compound & case & method & remark & total Bader charge of the atoms that came from the gas (with the products adsorbed) [e] \\
\hline
amorphous SiO2 with 1.4 free OH per nm² & etch step (*O)2SiF2 + HCl(g) → (*O)SiClF2 + *OH (HCl breaking the Si-O back bond; once the site has reacted with 1 HF), at the Si that starts bonded to F at 1.58, F at 1.58, O at 1.59 and O at 1.61 Å, whose 1.59 Å bond breaks, 1.45 nm² cell & r2SCAN+rVV10 & one patch of a glass that a learned potential made; one site of one small amorphous model; the surface is metastable, as it has a lower form; charges from the smooth valence density & -0.06 \\